We ran DFT (PBEsol) on monoclinic BOTi4 [P2/m] (remark: without LO-TO splitting) and found that its maximum zone-center phonon frequency (no LO-TO splitting) is 679 cm⁻¹.
When tetragonal AlCu2Ta [P4mm] is calculated with HSE03, the DOS near E_F (about ±0.2 eV) is 0.341 states/eV per atom and the mean Fermi speed is 6.574 10⁵ m/s.